DFT results

r2SCAN meta-GGA gives Hg on the Ag site (Hg_Ag) in AgCu2PS4 (No. 31) (site fraction 1/4) a lattice constant a of 7.792 angstrom, a lattice constant b of 6.223 angstrom, a c lattice constant of 6.181 angstrom, a mean dopant-site bond length (CN = 4) of 2.759 angstrom and a relative change in mean atomic volume of 1.452 %.

v2-sregTM predicts that a (101) film of Fe3Pt2Pd (about 10 Å thick ({301} on the underlying tetragonal axes)) has a total magnetic moment per atom of 1.70 μ_B/atom.